{"formula": "amorphous indium gallium zinc oxide with an atomic ratio of In:Ga:Zn = 10:1:1", "case": "O atom (neighbours Zn at 1.99 Å (which has 4 O), In at 2.17 Å (5 O), In at 2.28 Å (6 O), In at 2.38 Å (6 O); 2.6 Å from the defect) at an O vacancy (charge +2; the missing O was bonded to 3 In; nearest metals In at 2.4 Å, In at 2.6 Å, In at 2.9 Å, In at 2.9 Å and Zn at 3.2 Å)", "xc": "HSE06 on r2SCAN geometries", "remark": "such values missed their lab check; a learned potential made the glass", "NQCC C_Q for ¹⁷O [MHz]": 2.62, "asymmetry parameter of the nuclear quadrupole interaction": 0.63}